| crystal | system | theory | remark | result |
|---|---|---|---|---|
| methylated a-SiO2 representing SiOCH, with surface densities of 2.8 nm⁻² for Si-CH3 and 1.4 nm⁻² for OH | reaction O-[C3H9Si]* + NiCp2 → O-Ni(C5H5)* + [C3H9Si]C5H5 (NiCp2 = bis(cyclopentadienyl)nickel) at a full inhibitor layer of (dimethylamino)trimethylsilane (bound by SiMe3(NMe2) + H* → SiC3H9* + C2H7N; 0.7 per nm²), 1.45 nm² supercell | r2SCAN+rVV10 | not checked against measurements; an unconfirmed saddle; its electronic state is in doubt; one patch of a glass that a learned potential made; the slab may have a lower form | TS energy relative to separated reactants 2.24 eV; activation barrier from the adsorbed state 2.82 eV |
| bare CoSi2(111) with the surface stacking sequence Si/Co/Si | reaction [C4H9S]* + Hf(NMe2)4 → NMe2* + [C4H9S]Hf(NMe2)3 (Hf(NMe2)4 = tetrakis(dimethylamido)hafnium) at a full inhibitor layer of butanethiol (bound by BuSH → C4H9S* + H*; 3.6 per nm²), less one molecule per cell,, 1.10 nm² supercell | r2SCAN+rVV10 | - | reacting Hf-S distance at the transition state 2.71 Å; reacting Hf-N distance at the transition state 3.62 Å; reacting N-Co distance at the transition state 2.48 Å |
| clean (110) surface of RuO2 | HfCl4 adsorbed, 10 Pa gas pressure, 1.18 nm² cell | transition-state theory on r2SCAN+rVV10 | r2SCAN+rVV10's magnetism here may be an artefact | log₁₀ of the equilibrium fractional surface coverage of the undissociated molecule at 250 °C, reactions excluded 0.0 |
| clean (100) surface of TiN | MoCl5 adsorbed on a full inhibitor layer of butanoic acid (bound by nPrCOOH → C4H7O2* + ½ H2; 5.6 per nm²), 1.78 nm² supercell | r2SCAN+rVV10 | the adsorbed precursor is ionized, so this holds only at about one per cell | closest Cl···H contact, Cl of the molecule to H of an inhibitor 2.51 Å; vertical distance of the precursor's Mo above the undisturbed layer's highest heavy atom 2.0 Å; Q_Bader(adsorbate) -0.80 e |
| non-crystalline HfO2 with 6.7 surface OH groups per square nanometer | H2O adsorbed on a full inhibitor layer of butyl(dimethylamino)dimethylsilane (bound by SiMe2(nBu)(NMe2) + H* → SiC6H15* + C2H7N; 2.5 per nm²), 10 Pa gas pressure, 1.19 nm² cell | transition-state theory on optB88-vdW//r2SCAN+rVV10 | r2SCAN+rVV10 missed its lab check on layers' densities and losses; one patch of a glass that a learned potential made | log₁₀ of the equilibrium fractional surface coverage of the undissociated molecule at 250 °C, reactions excluded -3.3 |
| bare W(110) | reaction [C2H6N]* + Hf(MeCp)2Me2 → Me* + [C2H6N]Hf(MeCp)2Me (Hf(MeCp)2Me2 = dimethylbis(methylcyclopentadienyl)hafnium) at a full inhibitor layer of bis(dimethylamino)dimethylsilane (bound by SiMe2(NMe2)2 → SiC4H12N* + C2H6N*; 1.3 per nm²), 1.48 nm² cell | rev-vdW-DF2//r2SCAN+rVV10 | not checked against measurements; from a constrained structure, not a true saddle | TS energy relative to separated reactants 2.40 eV; activation barrier from the adsorbed state 2.98 eV |
| amorphous MoO3 with an OH density of 4.1 nm⁻², as a model of native Mo oxide | reaction Ru(EtCp)2 → C14H17Ru* + H* (by C-H scission; Ru(EtCp)2 = bis(ethylcyclopentadienyl)ruthenium) at a full inhibitor layer of aniline (bound by aniline + OH* → C6H6N* + H2O; 2.7 per nm²), less one molecule per cell,, 1.46 nm² supercell | rev-vdW-DF2//r2SCAN+rVV10 | not checked against measurements; a structure isn't fully relaxed; its electronic state is in doubt; one patch of a glass that a learned potential made | reaction energy with the products still adsorbed, referenced to the separated reactants -0.09 eV |
| Si(110):H with one Si–H bond per top-layer atom | reaction Si3H8 → SiH(SiH3)2* + H* (opening one of the surface's Si-Si bonds), 1.25 nm² supercell | r2SCAN+rVV10 | - | Si-Si separation at the saddle point (bond formed in the reaction) 2.48 Å; d_TS(H–Si) of the bond formed in the reaction 1.79 Å; Si–H separation at the saddle point for the bond that breaks 1.97 Å; interatomic Si–Si distance at the TS for a bond that breaks 2.51 Å; lower limit of the transition-state imaginary frequency 621 1/cm |
| AlN(0001), with NH2 on three in four of the top Al atoms and NH3 on the rest, carrying the product of Mo(PhEt)2 → Mo(PhEt)* + PhEt | H2 adsorbed, 1.00 nm² supercell | rev-vdW-DF2//r2SCAN+rVV10 | not checked against measurements; its electronic state is in doubt; the polar slab has an unscreened field; the precursor's own reaction is doubtful | non-dissociative adsorption energy (negative if bound) -0.08 eV |
| bare noncrystalline Al2O3 | reaction Ru(EtCp)2 → Ru(EtCp)* + EtCp* (Ru(EtCp)2 = bis(ethylcyclopentadienyl)ruthenium) at a full inhibitor layer of aniline (bound by aniline → C6H6N* + H*; 2.7 per nm²), less one molecule per cell,, 1.11 nm² supercell | optB88-vdW//r2SCAN+rVV10 | not checked against measurements; an unconfirmed saddle; crowded by its periodic images; one patch of a glass that a learned potential made | activation barrier from the adsorbed state 4.04 eV |
| ZnO(0001) (wurtzite, hydroxylated, bridging OH 5.6/nm²) | MoCl5 adsorbed on a full inhibitor layer of aniline (bound by aniline + OH* → C6H6N* + H2O; 4.9 per nm²), less one molecule per cell,, 1.44 nm² supercell | optB88-vdW//r2SCAN+rVV10 | not checked against measurements; the adsorbed precursor is ionized, so this holds only at about one per cell; the polar slab has an unscreened field | non-dissociative adsorption energy (negative if bound) -1.11 eV |
| hydroxylated m-ZrO2(-111) slab carrying 4.5 bridging OH per nm² | reaction MoCl5 → MoCl4* + Cl* at a full inhibitor layer of butanal (bound by butanal + H* → C4H9O*; 3.0 per nm²), less one molecule per cell,, 10 Pa gas pressure, 1.33 nm² cell | transition-state theory on r2SCAN+rVV10 | not checked against measurements; an unconfirmed saddle; in the adsorbed product the ligand only bridges to the surface; other bonds change too; the true top may be higher; with estimated vibrations | log10(k_rev/s⁻¹) at 400 °C 8.0 |
| clean copper (111) surface | bis(acetylacetonato)dioxomolybdenum adsorbed, 1.48 nm² supercell | r2SCAN+rVV10 | - | non-dissociative adsorption energy (negative if bound) -2.19 eV |
| bare Mo(110) | reaction [C8H17O3P]H* + MoCl5 → [C8H17O3P]MoCl4* + HCl at a full inhibitor layer of octylphosphonic acid (bound by OctPO3H2 → PC8H18O3* + ½ H2; 5.9 per nm²), less one molecule per cell,, 1.54 nm² cell | rev-vdW-DF2//r2SCAN+rVV10 | not checked against measurements; a higher saddle may lie on the way; from a constrained structure, not a true saddle; the adsorbed precursor is ionized, so this holds only at about one per cell; the reference layer relaxed to a lower form | activation barrier from the adsorbed state 1.63 eV |
| a-WO3 with 4.1 OH/nm² (W native oxide model) | H2O adsorbed on a full inhibitor layer of butylphosphonic acid (bound by BuPO3H2 + OH* → PC4H10O3* + H2O; 1.4 per nm²), 10 Pa gas pressure, 1.46 nm² cell | transition-state theory on r2SCAN+rVV10 | this method missed its lab check on layers' densities and losses; one patch of a glass that a learned potential made | log₁₀ of the equilibrium fractional surface coverage of the undissociated molecule at 250 °C, reactions excluded -6.3 |
| rutile SnO2(110), hydroxylated (terminal OH: 4.7 nm⁻², bridging OH: 4.7 nm⁻²) | reaction Ru(tmm)(CO)3 → Ru(tmm)(CO)2* + CO (Ru(tmm)(CO)3 = tricarbonyl(trimethylenemethane)ruthenium) at a full inhibitor layer of (dimethylamino)trimethylsilane (bound by SiMe3(NMe2) + H* → SiC3H9* + C2H7N; 2.3 per nm²), 10 Pa gas pressure, 1.29 nm² cell | transition-state theory on HSE06-D3(BJ)//r2SCAN+rVV10 | not checked against measurements; from a constrained structure, not a true saddle; its electronic state is in doubt; sensitive to the slab's thickness; with estimated vibrations | log10 of the surface reaction rate constant relative to the adsorbed state, k in s⁻¹, T = 250 °C -34.4 |
| clean iridium (111) surface | bis(ethylcyclopentadienyl)ruthenium adsorbed, 1.02 nm² supercell | RPBE//r2SCAN+rVV10 | not checked against measurements; crowded by its periodic images; the adsorbed molecule has a nearly broken bond | non-dissociative adsorption energy (negative if bound) 0.59 eV |
| clean ruthenium (0001) surface | reaction Hf(NMe2)4 → C8H23HfN4* + H* (by C-H scission; Hf(NMe2)4 = tetrakis(dimethylamido)hafnium) at a full inhibitor layer of phenol (bound by phenol → C6H5O* + ½ H2; 2.5 per nm²), less one molecule per cell,, 10 Pa gas pressure, 1.57 nm² cell | transition-state theory on optB88-vdW//r2SCAN+rVV10 | not checked against measurements; an unconfirmed saddle; assumes that the H is carried off; with estimated vibrations | log10 of the site-normalized net reaction rate in s⁻¹ at 150 °C, with competing channels neglected 0.4; log10 of the site-normalized net reaction rate in s⁻¹ at 250 °C, with competing channels neglected -0.9; log10 of the site-normalized net reaction rate in s⁻¹ at 350 °C, with competing channels neglected -1.8 |
| hydroxylated hexagonal La2O3(0001), with 10.0 OH per nm² | reaction Ru(dmbd)(CO)3 → Ru(dmbd)(CO)2* + CO (Ru(dmbd)(CO)3 = tricarbonyl(2,3-dimethylbutadiene)ruthenium), 1.20 nm² cell, gas at 10 Pa | transition-state theory on HSE06-D3(BJ)//r2SCAN+rVV10 | r2SCAN+rVV10 missed its lab check on sticking probabilities; a lower path may exist; the slab has a lower form; the surface has many forms, and lower ones may exist | k_B T² d ln k/dT for the reaction from the adsorbed state at 250 °C 1.55 eV; log10 of the surface reaction rate constant relative to the adsorbed state, k in s⁻¹, T = 250 °C -2.4; log10(k_rev/s⁻¹) at 250 °C 3.2; log10 of the reaction probability at 250 °C -11.5 |
| bare cubic TaN(100), distorted | reaction [C4H9O3P]H* + MoCl5 → [C4H9O3P]MoCl4* + HCl at a full inhibitor layer of butylphosphonic acid (bound by BuPO3H2 → PC4H10O3* + ½ H2; 5.2 per nm²), 1.54 nm² cell | r2SCAN+rVV10 | not checked against measurements; its electronic state is in doubt; the adsorbed precursor is ionized, so this holds only at about one per cell; the ideal slab's distortion is peculiar to this cell | activation barrier from the adsorbed state 2.66 eV |
| 4H-SiC(0001), with one H on each top Si atom | bis(ethylbenzene)molybdenum adsorbed, 0.98 nm² cell, gas at 10 Pa | transition-state theory on rev-vdW-DF2//r2SCAN+rVV10 | not checked against measurements; a structure isn't fully relaxed; crowded by its periodic images; on the hexagonally stacked one of this polytype's two terraces | log₁₀ of the equilibrium fractional surface coverage of the undissociated molecule at 250 °C, reactions excluded -7.5 |